Calculated properties

## NiPt3 (No. 47)
HSE12 results
net magnetic moment: 0.7 μB per atom

## Sn2Ge2S3Se5 (No. 156), neutral Sn_{Ge} defect (next to 6 Se), relative to the pure elements, supercell of 36 atoms
r²SCAN results
remark: doubtful: it includes the strain energy of another functional's geometry
formation energy: -0.7 eV

## ZrMoO4 (I41/amd)
LDA results
remark: doubtful: the gap is so narrow that the bands may be inverted
hole mass (harmonic mean over directions): 1.967 m_e

## CuLi3Cl4 (No. 160)
MACE-MPA-0 (machine-learned potential) results
remark: without LO-TO splitting
highest zone-center phonon frequency: 382 cm⁻¹

## CrNa2F4 (No. 14), (010) surface plane, d_slab = 14.0 Å
GGA-PBEsol results
surface energy: 0.4 J/m²

## Ge2N2O (No. 8)
HISS results
theoretical widest gap near the Fermi level: 5.434 eV
theoretical gap between filled and empty levels: 5.434 eV

## In3AgAu2YCa2 (No. 8), Hf_{Ca} defect, substituted fraction x = 1/6
HSE results
density of states within about 0.4 eV of the Fermi level: 0.365 states/eV per atom

## AlIr8 (No. 139), (001) surface plane, d_slab = 5.8 Å
GGA-PBEsol results
surface energy: 3.1 J/m²

## MoY2Ba3O9 (No. 164), neutral Va_{O} defect (6-fold site), supercell of 30 atoms
HSE results
theoretical widest gap near the Fermi level: 1.605 eV
theoretical gap between filled and empty levels: 0.150 eV
net spin moment of the cell: 2 μB
largest spin moment on one atom: 0.747 μB

## Al6GaInN8 (No. 156)
LDA results
theoretical widest gap near the Fermi level: 1.196 eV
theoretical gap between filled and empty levels: 1.196 eV

## Sc6BSe5 (C2/m), neutral Se vacancy (site 1 of 3), 36-atom cell
LDA results
density of states within about 0.4 eV of the Fermi level: 0.476 states/eV per atom

## Ba2As (Pnma), neutral Ba vacancy (9-fold site), 24-atom cell
HSE12s results
density of states within about 0.4 eV of the Fermi level: 0.705 states/eV per atom

## Y3CoAl3Sn2 (P-62m), (10-10) surface, 18.6 Å film
rMS-RPBEl results
remark: doubtful: it includes the strain energy of another functional's geometry
surface energy: 1.0 J/m²

## Sn8Ge3Si5 (No. 6), As_{Sn} defect (site 2 of 8), substituted fraction x = 1/16
GGA-PBEsol results
substitution energy: 0.1 eV

## ZnMoTa2 (No. 123), neutral Va_{Zn} defect, supercell of 32 atoms
HSE results
density of states within about 0.4 eV of the Fermi level: 0.406 states/eV per atom

## RbCaH2F (P4/mmm), Sb substituting for Ca, 1 in 6
GGA-PBEsol results
remark: doubtful: it relaxed to a cell whose proportions differ from the given one's by over 8%
net spin moment of the cell: 1 μB
largest spin moment on one atom: 0.207 μB

## Zr3HfSeTe7 (No. 6), neutral Va_{Te} defect (site 4 of 7), supercell of 24 atoms
HSE06+D3(BJ) results
density of states within about 0.4 eV of the Fermi level: 0.302 states/eV per atom

## InRhIrZr (No. 119), neutral Va_{Rh} defect, supercell of 32 atoms
HSE results
density of states within about 0.4 eV of the Fermi level: 0.274 states/eV per atom

## In5P3As2 (R-3m)
r²SCAN results
volume: 22 Å³ per atom

## ScAl4As3Se3 (Pmm2)
rMS-RPBEl results
theoretical band gap: 1.1 eV

## NiPt9Ta2 (No. 123)
r²SCAN results
density of states within about 0.4 eV of the Fermi level: 0.498 states/eV per atom
spin polarisation near the Fermi level: -30.61 %
largest spin moment on one atom: 1.088 μB

## InScS3 (No. 11)
rVV10 results
formation energy: -1.3 eV per atom

## HfZrV2Se8 (C2/m)
r²SCAN results
remark: doubtful: it includes the strain energy of another functional's geometry
formation energy: -1.1 eV per atom

## NiMgO3 (No. 148), neutral H_{i} defect, supercell of 40 atoms
r²SCAN+rVV10 results
net spin moment of the cell: 1 μB
largest spin moment on one atom: 0.847 μB

## Zn3MgS3Te (No. 6), Li_{Zn} defect (site 3 of 3), doped with 8.33% lithium
B3PW91 results
remark: doubtful
net spin moment of the cell: 0.000 μB
largest spin moment on one atom: 0.000 μB

## Fe4Pt3Pd2 (C2/m), (100) surface, 8.0 Å film
EAM (force field) results
surface energy: 2.4 J/m²

## WTaN (No. 157), S_{N} defect (site 2 of 2), substituted fraction x = 1/9
MACE-MPA-0 (machine-learned potential) results
substitution energy: 2.1 eV

## Ba4Si2Te5S3 (P1)
LDA results
mean electron effective mass: 0.65 electron masses

## Mn9SiGe2 (No. 164)
r²SCAN results
net magnetic moment: 2.3 μB per atom

## Li2O (No. 136), (001) surface plane, d_slab = 9.2 Å
GW (G0W0 from r²SCAN) results
remark: doubtful
theoretical smallest direct gap: 5.647 eV

## VMoS4 (No. 8), isolated sheet, 2 ML
HSE12 results
density of states within about 0.2 eV of the Fermi level: 0.244 states/eV per atom

## Cs2PSe5 (P-1), neutral Se vacancy (site 5 of 5), 32-atom cell, from the pure elements
LDA results
remark: doubtful: it includes the strain energy of another functional's geometry
formation energy: 0.5 eV